First-principles data

- GeO6Sn2(110) slab (space group P4_2/mnm, no. 136): r²SCAN ionisation energy 7.80 eV
- Cu5O5N (space group P-1), (001) surface: r2SCAN+U+rVV10 ionisation energy 4.94 eV
- CaSnTe2(001) slab (space group P4/nmm, no. 129): r2SCAN+rVV10 ionisation energy 4.25 eV
- DyGaO3 (space group Pnma), (121) surface: r²SCAN (remark: 4f levels left out) ionisation energy 6.64 eV
- CuRb2Se4Ta(111) slab (space group Fddd, no. 70): r2SCAN+rVV10 ionisation energy 4.82 eV
- C8H(0001) slab (space group P-3m1, no. 164): r2SCAN+rVV10 ionisation energy 3.51 eV
- MoO5Ta(11-2) slab (space group C2/c, no. 15): r2SCAN+U ionisation energy 7.05 eV
- LiMg2AlO4 (space group Pmc21), (010) surface: r²SCAN ionisation energy 4.36 eV